Simulation summary

r²SCAN+rVV10 predicts that the etch step (*Si)2(*SiH)SiF + HF(g) + H2O(g) → (*Si)(*SiH)SiF2 + *SiH + H2O(g) (HF breaking the Si-Si back bond, with H2O as the proton's relay; biaxially strained by -2%) on Si(100)-(2×1), with one H on each dimer atom (1.14 nm² cell) (remark: the saddle covers only a later part of the step) has a Si-F distance at the transition state (a bond that the reaction forms) of 1.65 Å, a O-H distance at the transition state (a bond that the reaction forms) of 0.99 Å, a Si-H distance at the transition state (a bond that the reaction forms) of 1.93 Å, a fluorine–hydrogen separation in the transition state for the bond that breaks of 1.65 Å, an oxygen–hydrogen separation in the transition state for the bond that breaks of 1.13 Å and a scissile Si–Si bond length in the transition-state geometry of 3.03 Å. r²SCAN+rVV10 gives the etch step (*O)2SiF2 + CF4(g) → (*O)SiF3 + *OCF3 (CF4 breaking the Si-O back bond; once the site has reacted with 1 HF) on α-cristobalite SiO2(101) with 4.9 F per nm² (1.63 nm² cell) a Si-F distance at the transition state (a bond that the reaction forms) of 1.69 Å, a O-C distance at the transition state (a bond that the reaction forms) of 2.39 Å, a fluorine–carbon separation in the transition state for the bond that breaks of 2.31 Å and a silicon–oxygen separation in the transition state for the bond that breaks of 1.75 Å.